First-principles data

HSE06 on r²SCAN geometries run on amorphous InGaZnO4 of low density (5.53 g/cm³), O atom (neighbours Ga at 1.82 Å (which has 4 O), Ga at 1.84 Å (4 O), Zn at 1.97 Å (3 O); 2.66 Å from the defect) at an O vacancy (charge 0; the missing O was bonded to 2 Ga and 2 Zn; nearest metals Ga at 1.2 Å, Zn at 1.8 Å, Zn at 1.9 Å, Ga at 2.6 Å and Ga at 2.9 Å) (remark: such values missed their lab check; a learned potential made the glass) finished: C_Q (e²qQ/h) of ¹⁷O = 4.81 MHz, EFG asymmetry parameter η = 0.56